Within PET-OMAD-S (machine-learned potential), a neutral S vacancy (next to 1 Ag, 1 Y and 2 Zr) in YAgZrS4 (space group Imma) (28-atom cell, from the pure elements) is found to have a formation energy of 3.4 eV.
Within r2SCAN+D3(BJ)-ATM, Ag substituting for Au in MgScPtAu (space group F-43m) (1 in 16) is found to have a density of states within about 0.4 eV of the Fermi level of 0.470 states/eV per atom.
A neutral Hg self-interstitial (Hg(i)) in CdHgZn3Te5 (cadmium mercury zinc telluride) (space group P1, triclinic) (relative to the pure elements, supercell of 30 atoms) was studied in r2SCAN, where its formation energy equals 1.8 eV.
Cl at the F position (Cl(F)) (site 4 of 6) in BaBi2F12 (barium bismuth fluoride) (space group P-1, triclinic) (1/24 substitution) was studied in SCAN+rVV10 (remark: doubtful: it includes the strain energy of another functional's geometry), where its substitution energy equals 1.7 eV.
Within PBEsol+DMFT, the (100) surface plane of Nb2MoGa2 intermetallic (space group P4/mbm, tetragonal) (13.5 Å slab) is found to have a largest lasting moment of a d shell in the paramagnet of 0.152 μB, a largest instantaneous moment of a d shell of 1.794 μB and a mass enhancement of the quasiparticles of 1.111.
Ti2VSe6 (titanium vanadium selenide) (space group C2/m, monoclinic) was studied in r2SCAN+D3(BJ), where its volume equals 22 Å³/atom.
Ru at the Zn position (Ru(Zn)) in LN-type ZnSnO3 (1/8 substitution) was studied in PBEsol (remark: doubtful: the moment doesn't fit the electron count, so bands are partly filled on this k-mesh), where its net spin moment of the cell equals 0.517 μB and its largest spin moment on one atom equals 0.327 μB.
The (100) surface plane of ordered CdSe0.5Te0.5 (space group P4/nmm, tetragonal) (4.2 Å slab) was studied in r2SCAN, where its ionization potential equals 5.0 eV.
The (110) surface of Sr4Mg3Ag (space group P4/mmm) (5.7 Å film) was studied in LDA, where its theoretical band gap equals 0.0 eV.
Within OFR2, Hf at the Ca position (Hf(Ca)) (next to 3 Ba, 1 Ca and 4 Sr) in Ba2Sr2Ca3 intermetallic (space group R-3m, rhombohedral) (1/12 substitution) (remark: doubtful: it includes the strain energy of another functional's geometry) is found to have a substitution energy of 2.5 eV.
Within r2SCAN+D3(BJ), a 2D form of TaMoS4 (tantalum molybdenum sulfide) (space group Pmma, orthorhombic) (thickness 1 layer) is found to have a cleavage energy of 0.5 J/m2.
The (100) surface plane of LaNb2Al4 intermetallic (space group I4/mmm, tetragonal) (14.0 Å slab) was studied in LDA, where its work function equals 4.4 eV.